First-principles data

Compound	Symmetry	System	Theory	Remark	Maximum zone-center phonon frequency (no LO-TO splitting) [1/cm]	experiment
BaAg2SnS4 (barium silver tin sulfide)	#23	-	PBEsol	without LO-TO splitting	341	-
open-framework Si (Si24)	Cmcm	+1% biaxial strain in the (010) plane, other dimensions held	r2SCAN	without LO-TO splitting	522	unstrained Si (Fd-3m): highest zone-centre phonon 520 cm⁻¹ (Raman scattering)
NaCu3Se2 (sodium copper selenide)	#164	-	PET-OMAD-S (machine-learned potential)	without LO-TO splitting	346	-
NbAl3	Pm-3m	-	r2SCAN	without LO-TO splitting	352	-